[LDA] Ca3Mn2O7 (Cmcm), biaxial ε_∥ = -1.2%, (001) plane (remark: doubtful: the gap is so narrow that the bands may be inverted): mean electron mass = 1.40 electron masses
[PBEsol] CdCuTe3Zn (Imm2), under uniaxial strain of -0.5% in the [010] direction: lattice constant a = 4.275 Å, lattice constant b = 4.287 Å, lattice constant c = 18.65 Å, density = 6.064 g/cm³, mean distance to the nearest neighbour = 2.606 Å, shortest distance from Cd to its first shell of neighbours = 2.784 Å
[r²SCAN] S2Se2SnTi, nanosheet: energy of formation = -0.9 eV per atom
[PBEsol] Cr3Se4, nanosheet, uniaxially strained by +2% along a shortest lattice vector, transverse dimensions unchanged: mean distance to the nearest neighbour = 2.498 Å, height between the outermost atoms = 8.928 Å, shortest distance from Se to its first shell of neighbours = 2.435 Å, longest distance from Se to its first shell of neighbours = 2.689 Å